Simulation summary

Compound & Symmetry & Case & Method & Remark & Calculated band-gap energy [eV] & experimental value \\
\hline
Rb2AuCuTe2 & C2/m & (010) surface, 8.1 Å film & HISS+SOC & - & 0.85 & - \\
Sb2OSSe & C2/m & - & rev-vdW-DF2 & doubtful: two programs disagree under rev-vdW-DF2 & 0.84 & - \\
TiSe & - & (11-20) slab, about 8 Å thick, with Te for the outermost Se & HSE06 & - & 0.00 & - \\
HgGeSe & P21/m & (010) slab, 5.9 Å film & HISS+SOC & - & 1.11 & - \\
Pd2Ni & I4/mmm & (100) surface, 4.1 Å film & HSE06 & - & 0.00 & - \\
MgCaSr2Cl8 & Immm & - & HSE06 & - & 6.12 & - \\
Ti4Mo & P21/m & - & HISS & - & 0.00 & - \\
Mg2SrP2 & P-3m1 & (11-20) slab, 10.7 Å film & HSE06 & - & 2.06 & - \\
ZnPt & Pmmn & - & r²SCAN+SOC & - & 0.00 & - \\
RuSn & Cmmm & - & HSE06 & - & 0.00 & - \\
Rh4WMg3 & I4/mmm & (100) slab, 8.7 Å film & WC & - & 0.00 & - \\
NiSbAs & Pmn21 & - & HSE03+SOC & - & 0.00 & - \\
Ti3Sb & Pm-3m & (111) slab, 4.7 Å film & PBEsol & - & 0.00 & bulk Ti3Sb (phase not stated): band gap = 0 eV (a metal, no gap) \\
RhYGe & Pnma & (110) slab, 7.2 Å film & HSE06 & - & 0.00 & - \\
Al3LaO6 & C2/c & (001) slab, 8.2 Å film & r2SCAN & - & 3.76 & - \\
K2HgCl4 & C2/m & (010) surface, 4.2 Å film & HSE06 & - & 4.82 & - \\